Simulation summary

When Li on Al's site next to Si on Al's site in wurtzite AlN [P63mc] (charge 0, spin 1/2, about C1 symmetry, nucleus: Al with 4 N at 1.87 to 1.91 Å, 1.89 Å from the atom with the most spin, the higher in isotropic coupling's size of 2 such) is calculated with DFT-HSE06 (remark: the isotropic part lacks core polarization), the a_iso(²⁷Al) is -26.6 MHz and the ²⁷Al anisotropic hyperfine constant b (A∥ = a + 2b) is 1.00 MHz.